Computed values

cyclo[CH(SiI)CHCHCHCH]* on Si/Ti-terminated Ti5Si3(0001); rev-vdW-DF2 (remark: the program warned about an electronic state; some starts fell apart, so it may be short-lived); Si-C bond length within the adsorbate 1.95 Å; longest C-C bond length within the adsorbate 1.55 Å